DFT results

Ba2SrTi3O9 (space group Amm2, #38) by DFT (PBEsol) (remark: doubtful) => harmonic average of the effective mass of holes over crystal directions 1.176 mₑ
cubic barium metatitanate (space group Pm-3m, #221), ε_[110] = -0.5%, uniaxial by GLLB-SC (remark: doubtful) => harmonic average of the effective mass of holes over crystal directions 0.724 mₑ
GeSi5 (space group P2/m, #10), 2 GPa by GFN1-xTB (tight binding) => harmonic average of the effective mass of holes over crystal directions 0.276 mₑ
Rb5CuSe3 (space group P-62m, #189) by revPBE+D3(BJ) (remark: doubtful) => harmonic average of the effective mass of holes over crystal directions 3.015 mₑ
SiO2 (space group Ima2), +1.5% biaxial strain in the (001) plane by DFT (PBEsol) (remark: doubtful) => harmonic average of the effective mass of holes over crystal directions 4.082 mₑ
Ge3Si11 (space group Imm2, #44), ε_[100] = -1.5%, uniaxial by r2SCAN meta-GGA => harmonic average of the effective mass of holes over crystal directions 0.199 mₑ, elastic strain energy 2.546 meV/atom, uniaxial stress (tension positive) -2.627 GPa
InGaO3 (space group R3c, #161) by GLLB-SC (remark: doubtful) => harmonic average of the effective mass of holes over crystal directions 1.780 mₑ
Li2CdSnS4 (space group Pmn21, #31), +2.4% equibiaxial strain in (001) by rev-vdW-DF2 => harmonic average of the effective mass of holes over crystal directions 0.580 mₑ
YGaN2 (space group Pmc21, #26) by DFT (PBEsol) => harmonic average of the effective mass of holes over crystal directions 1.021 mₑ
KBe2BO3H2 (space group R32, #155) by DFT (PBE) => harmonic average of the effective mass of holes over crystal directions 2.232 mₑ
PbSnSSe (space group Pm, #6), -3% equibiaxial strain in (001) by rev-vdW-DF2 (remark: doubtful: the gap is so narrow that the bands may be inverted) => harmonic average of the effective mass of holes over crystal directions 0.353 mₑ
MgZnO2 (space group Cm, #8), -3% equibiaxial strain in (001) by DFT (PBEsol) (remark: doubtful) => harmonic average of the effective mass of holes over crystal directions 0.931 mₑ